BiSbTe₃ (R3m), at a pressure of 4 GPa
functional: rev-vdW-DF2
remark: doubtful: the k-mesh, or the interpolation on it, may be too coarse
density of states within about 0.2 eV of the Fermi energy: 0.450 states/eV per atom

HgZnSe₂ (P3m1), same cell size and shape as HgZnS₂
functional: HSE
theoretical band gap: 1.2 eV